Computed values

Formula	Space group	Case	Functional	Remark	Result
SiO2	P6_222, hexagonal	+0.5% biaxial strain parallel to (0001)	Tersoff (force field)	-	strain energy 0.231 meV per atom; average in-plane stress (σxx + σyy)/2 (tensile > 0) 0.518 GPa
ScGeSbTe4	R3m, rhombohedral	-1% biaxial strain parallel to (0001)	r2SCAN+rVV10	-	strain energy 1.511 meV per atom; average in-plane stress (σxx + σyy)/2 (tensile > 0) -0.808 GPa
CrN	I4/mmm, tetragonal	applied [100]–[001] shear of +2.4%	PET-OMat-S (machine-learned potential)	-	strain energy 1.620 meV per atom; shear stress 2.471 GPa
W2Mo5	C2/m, monoclinic	-0.5% uniaxial strain parallel to [001]	EAM (force field)	-	strain energy 0.438 meV per atom; uniaxial stress (tension positive) -1.779 GPa
Si7C	P3m1, trigonal	+1.6% uniaxial strain parallel to [11-20]	r2SCAN	doubtful: it includes the strain energy of another functional's geometry	strain energy 3.397 meV per atom
TiGeSi	F222, orthorhombic	-1% uniaxial strain parallel to [001]	PET-OMat-S (machine-learned potential)	-	strain energy 1.512 meV per atom; uniaxial stress (tension positive) -3.153 GPa
Zn2SnSiO6	R3, rhombohedral	under biaxial strain of +2.4% in the (0001) plane, other dimensions fixed	MACE-MPA-0 (machine-learned potential)	-	strain energy 13.94 meV per atom; average in-plane stress (σxx + σyy)/2 (tensile > 0) 8.308 GPa
IrHf2NbO8	Cmm2, orthorhombic	-2.4% uniaxial strain parallel to [100]	PET-OMat-S (machine-learned potential)	-	strain energy 8.814 meV per atom; uniaxial stress (tension positive) -9.577 GPa
Ga2AlP3	I-4m2, tetragonal	+0.5% uniaxial strain parallel to [100]	GFN1-xTB (tight binding)	-	strain energy 0.170 meV per atom; uniaxial stress (tension positive) 0.495 GPa
SnSiO4	P2, monoclinic	+2% biaxial strain parallel to (001)	rigid-ion Morse (force field)	-	strain energy 1.083 meV per atom; average in-plane stress (σxx + σyy)/2 (tensile > 0) 0.491 GPa
NaLiNi2O4	C2/m, monoclinic	-2% biaxial strain parallel to (001)	PET-OMat-S (machine-learned potential)	-	strain energy 6.351 meV per atom; average in-plane stress (σxx + σyy)/2 (tensile > 0) -5.580 GPa
Au2In3Sb	R3m, rhombohedral	-1.5% biaxial strain parallel to (0001)	PET-OMAD-S (machine-learned potential)	-	strain energy 2.135 meV per atom; average in-plane stress (σxx + σyy)/2 (tensile > 0) -0.996 GPa
Zn2HfSnO6	R3, rhombohedral	+0.8% biaxial strain parallel to (11-20)	MACE-MPA-0 (machine-learned potential)	-	strain energy 1.149 meV per atom; average in-plane stress (σxx + σyy)/2 (tensile > 0) 1.953 GPa
Mo3ReS8	Imm2	+2.4% uniaxial strain along [100]	LDA	-	strain energy 5.270 meV per atom; uniaxial stress (tension positive) 3.946 GPa
W2Se3Te	P-3m1	+3.6% shear strain between [1-100] and [11-20]	rVV10	-	strain energy 5.835 meV per atom; shear stress 2.291 GPa
FeCo2	R3m, rhombohedral	+1.5% biaxial strain parallel to (10-10)	SevenNet-l3i5 (machine-learned potential)	-	strain energy 5.214 meV per atom; average in-plane stress (σxx + σyy)/2 (tensile > 0) 4.616 GPa